First-principles data

According to HSE06 hybrid DFT, the (001) CuAu-ordered InAlAs₂ surface (terminated by a half layer of In, with As beneath, from the bulk band edges) has an ionization potential of 4.96 eV.